{"formula": "praseodymium nickel boride (Pr2Ni5B4)", "sg": "C2/m, No. 12", "case": "(0 0 1)-oriented surface", "xc": "the study of adsorption in HSE06 (starting from r2SCAN's structures)", "HSE06 adsorption energy of Cl [eV]": -2.67}
{"formula": "ThCr2Si2-type BaRh2As2", "xc": "r2SCAN", "mass density [g/cm^3]": 7.65, "energy relative to competing phases [meV per atom]": -102, "cohesive energy [eV/atom]": 4.67, "DOS at the Fermi level [per eV per atom]": 0.65}
{"formula": "hafnium titanium nitride (Hf3TiN)", "sg": "C2/m, No. 12", "xc": "r2SCAN", "theoretical bandgap [eV]": 0.00}
{"formula": "CuZn4Sn3P16O48", "sg": "P1, No. 1", "xc": "r2SCAN", "incompressibility [GPa]": 39}